Ba4SbBr5 (space group C2/m), (1 1 0) slab, film 9.5 angstroms in thickness by r2SCAN -> surface energy per unit area 0.26 J/m²
CrMo8W2 (space group C2/m), (1 0 0) slab, film 22.9 angstroms in thickness by LDA -> electron work function 4.04 eV
TiSnSSe3, sheet by HSE12s (remark: doubtful) -> electron work function 6.16 eV
Sc2Sb (space group P4/nmm), (101) surface, 11.0 Å film by PBEsol -> electron work function 2.83 eV
Ni3Pt3Fe2 (space group I4122), neutral Fe antisite on the Pt site (Fe_Pt) (next to 4 Fe, 4 Ni and 4 Pt), 32-atom supercell, elemental reference states by PBEsol -> energy of formation 0.23 eV
NaPSe3 (space group C2/m), (0 1 0) slab, film 11.5 angstroms in thickness by HSE06 -> mean nearest-neighbour (NN) spacing 2.325 Å, slab thickness d between the centres of the outermost atoms 11.41 Å, shortest nearest-neighbor distance 2.109 Å
SnHf2Sb3 (space group P-4m2), neutral Sb vacancy (V_Sb) (5-fold site), 24 atoms/cell by r2SCAN-L -> DOS near EF (about ±0.4 eV) 0.360 states/eV per atom
NiFe3 (space group R-3m), (0001) slab, film 5.7 angstroms in thickness by r2SCAN -> electron work function 4.00 eV